DFT results

crystal, method, remark, thermodynamic threshold energy at 0 K [eV]
gas-phase dissociative ionization e⁻ + La(SMe)3 → La(SMe)2⁺ + SMe + 2 e⁻, r2SCAN-D4//ωB97X-D3(BJ), not checked against measurements, 8.96
the gas-phase ion-pair formation e⁻ + Zn(OSiMe3) → Zn⁺ + OSiMe3⁻ + e⁻, B2GP-PLYP-D3(BJ)//ωB97X-D3(BJ), not checked against measurements, 8.44
electron-impact dissociative attachment of CHClBrI gas forming CHClBr and I⁻, ωB97M-V//ωB97X-D3(BJ), not checked against measurements, -1.10
the gas-phase dissociative electron attachment e⁻ + PtH2 → PtH + H⁻, B2GP-PLYP-D3(BJ)//ωB97X-D3(BJ), "not checked against measurements; includes a large, rough spin-orbit shift", 2.48